Calculated properties

gaseous Co(C9H18N)4 (C9H18N has SMILES CC(C)(C)C(=[N-])C(C)(C)C), from the crystal with space group P-1, Z = 2 per primitive cell by r²SCAN on an unrelaxed geometry taken from a crystal → energy of S = 1/2 above S = 3/2 35 kJ mol⁻¹, energy of S = 5/2 above S = 3/2 127 kJ mol⁻¹
gaseous Mo(hfac)3, from the crystal with space group P-3, Z = 6 per primitive cell by r²SCAN on an unrelaxed geometry taken from a crystal → energy of S = 1/2 above S = 3/2 46 kJ mol⁻¹, energy of S = 5/2 above S = 3/2 291 kJ mol⁻¹
gaseous Co(C8H15N2O)2 (C8H15N2O has SMILES CC([O-])=C(C)N=NC(C)(C)C), from the solid, SG P21212, 6 formula units in the primitive cell by r²SCAN on an unrelaxed geometry taken from a crystal → energy of S = 1/2 above S = 3/2 64 kJ mol⁻¹, energy of S = 5/2 above S = 3/2 210 kJ mol⁻¹